First-principles data

DFT-HSE06 gives La3AsS3 (space group Cc) a theoretical band gap E_g of 1.73 eV.
DFT-HSE06 predicts that CsZnScTe3 (space group Cmcm) has a theoretical band gap E_g of 1.73 eV.
r2SCAN+rVV10 gives BaAlSi (space group P6_3/mmc) a density of 3.87 g/cm^3, a decomposition energy ΔE_d (compound minus competing phases) of -40 meV/atom, an atomisation energy per atom of 4.08 eV per atom and a DOS at the Fermi level of 0.45 per eV per atom.
Our DFT code (PBE-D4) gives 2-CH3-substituted Cd-based ZIF with Br at ring positions 4 and 5 a bulk modulus B (isotropic strain) of 5.16 GPa, a static dielectric constant (k value) of 2.49 and a largest included sphere diameter of 9.88 Å.
DFT-PBE gives the (221) surface of La3Al (space group Pm-3m) a surface energy of 0.82 J/m2.
DFT-r2SCAN predicts that Y3Pd13Sb2 (space group P4/mmm) has a formation energy of -0.76 eV per atom.
r2SCAN+rVV10 gives the (103) surface of Li2Ce4N4S3 (space group I4/mmm) a surface energy of 1.13 J/m2.
r2SCAN+rVV10 gives LiGeBr3 (space group R-3) a formation energy of -1.00 eV per atom.
DFT-r2SCAN gives the (10-12) surface of PmPdAs (space group P6_3/mmc) a surface energy of 1.06 J/m2.
DFT-HSE06 predicts that CaCuOCl (space group Cmcm) has a theoretical band gap E_g of 3.61 eV.
VASP (PBEsol) predicts that 4H-SiC grown at T = 1425 °C with anion share 1 and doped with Al to 10^20.1 cm^-3 has a base-10 logarithm of the hole concentration per cm³ of 19.57, a log10 of the number of compensating elementary charges per cm³ of 15.68 and a supersaturation Δμ of 0.147 eV.
When Bi2O3 (P21/c) is measured, the formation enthalpy is -573.9 kJ/mol. DFT-r2SCAN gives epsilon-Bi2O3 a formation energy of -1.28 eV per atom.
DFT-r2SCAN predicts that CaFe2Si2 (space group I4/mmm) has a total magnetic moment per atom of 0.00 Bohr magnetons per atom.
VASP (PBE, full mesh) predicts that tellurium in a 15-micron silicon layer with a doping density of 6×10^14 cm^-3 has a last defect level's depth below E_c of 0.352 eV and a log10(J_dark) of -16.7 A/cm².
Our DFT code (r2SCAN, Freysoldt) predicts that fourfold N beside Nb in HfO2, 5 nm on 3.5 nm of SiO2 has a binding energy E_b of 0.751 eV, a memory window of 2.60 V, a common logarithm of the retention lifetime in seconds of 5.27 and a log10 erase time (s) of -4.84.
r2SCAN+rVV10 predicts that the (001) surface of tetragonal KN3 (space group I4/mcm) has a surface energy of 0.40 J/m2.
r2SCAN+rVV10 predicts that TlCuThSe3 (space group Cmcm) has a formation energy of -1.22 eV per atom.
DFT-r2SCAN gives the (110) surface of LiAlTiO4 (space group Imma) (remark: may be polar) a surface energy of 1.34 J/m2.
DFT-r2SCAN predicts that HoPd2Si2 (space group I4/mmm) has a formation energy of -0.97 eV per atom.
r2SCAN+rVV10 predicts that LaGeI (space group R-3m) has a total magnetic moment per atom of 0.00 Bohr magnetons per atom.
DFT-r2SCAN gives Na2ZnS2 (space group Ibam) a donor level depth E_C − E_D (hydrogenic model) of 47.73 meV, a hydrogenic donor radius of 15.1 Å and a static dielectric constant for point-charge screening of 10.2.
r2SCAN+D4 predicts that ThOSe (space group P4/nmm) has a formation energy of -3.27 eV per atom.
Experiment gives Ir3Si (I4/mcm) a formation enthalpy of -36.7 kcal/mol (298 K). RPBE gives Ir3Si (space group I4/mcm) (compare: mixture) a RPBE equilibrium volume of 14.16 Å³ per atom and a RPBE formation energy of -0.364 eV per atom.
r2SCAN+rVV10 gives chalcopyrite BeSnAs2 a ΔE for the lowest-energy site swap of two unlike atoms of 0.95 eV.